Simulation summary

## wurtzite AlN, point defect Ni_Al, charge 0, spin 3/2, about C3v symmetry, nucleus: Al with 4 N at 1.88 to 1.90 Å, 3.08 Å from the atom with the most spin, mean of 3 alike
r2SCAN on HSE06 geometries results
quadrupole coupling eQVzz/h of ²⁷Al: 2.15 MHz
net spin on the atom (in its Voronoi cell): 0.006 electrons